DFT results

Within r2SCAN, Ti3AlO (space group Cmcm, No. 63) is found to have a surface energy of the most stable facet and termination of 1.81 J m-2 and a WF of the most easily formed facet in its most stable termination of 3.55 eV.